* InAl3P4 (P-43m, No. 215), Bi substitutional on Al, alloy with ordered site occupancies: r2SCAN with HSE06 band edges highest stable charge 2 e, lowest stable charge 0.00 e
* cristobalite-like GeSe2 (I-42d), C on Se's site: HSE06 (remark: a charge may not be stable; a further charge may be stable) highest stable charge 2 e
* tetragonal ordered In0.5Al0.5P (P-4m2), bismuth atom occupying an aluminum lattice site: DD-RSH-CAM highest stable charge 2 e
* bixbyite In2O3 (Ia-3), Sr on In's site, on the 8a site with 6 O neighbours at a mean 2.18 Å: r2SCAN with HSE06 band edges (remark: a further charge may be stable; this method missed its lab check) highest stable charge 1 e, lowest stable charge -1 e
* zincblende BP (F-43m), point defect Au_{i}: DD-RSH-CAM (remark: a lower state may be missing; this method missed its lab check) highest stable charge 1 e, lowest stable charge -1 e
* gamma-InSe (R3m), interstitial Pt: DD-RSH-CAM (remark: a lower state may be missing; this method missed its lab check) highest stable charge 1 e, lowest stable charge 0.00 e
* rutile (TiO2), point defect Al_{Ti}: r2SCAN with HSE06 band edges (remark: a further charge may be stable; this method missed its lab check) highest stable charge 1 e, lowest stable charge -1 e
* monoclinic As2Se3, point defect Pb_{As}, on the 4e site with 3 Se neighbours at a mean 2.43 Å: HSE06 (remark: not checked against measurements) highest stable charge 1 e, lowest stable charge -1 e
* YAG (Y3Al5O12), point defect Pd_{Y}: DD-RSH-CAM (remark: the carriers may be the host's own; a charge may not be stable; a further charge may be stable) highest stable charge 2 e, lowest stable charge -3 e
* luzonite Ga3AlAs4, point defect Cd_{Ga}, an ordered alloy: r2SCAN with HSE06 band edges (remark: this method missed its lab check) highest stable charge 0.00 e, lowest stable charge -1 e
* zinc-blende CdS (F-43m), interstitial Li: DD-RSH-CAM (remark: a lower state may be missing; this method missed its lab check) highest stable charge 1 e, lowest stable charge 0.00 e
* zinc-blende ZnS (F-43m), interstitial Na: r2SCAN with HSE06 band edges (remark: a lower state may be missing) highest stable charge 1 e, lowest stable charge 0.00 e
* tellurobismuthite (Bi2Te3), point defect Ge_{Te}, on the 6c site with 3 Bi + 2 Te neighbours at a mean 3.36 Å: r2SCAN+rVV10 with HSE06 band edges (remark: a further charge may be stable; a charge may not be stable; this method missed its lab check) highest stable charge 4 e, lowest stable charge -2 e
* Al4Sb3As (P-43m), point defect K_{Al}, an ordered alloy: DD-RSH-CAM (remark: a further charge may be stable) highest stable charge 1 e, lowest stable charge -2 e
* stibnite Sb2S3 (Pnma), point defect O_{i}: r2SCAN+rVV10 with HSE06 band edges (remark: a lower state may be missing; a further charge may be stable) highest stable charge 4 e, lowest stable charge -2 e
* zinc-blende CdTe (F-43m), Re on Cd's site: DD-RSH-CAM (remark: a charge may not be stable; a further charge may be stable) highest stable charge 2 e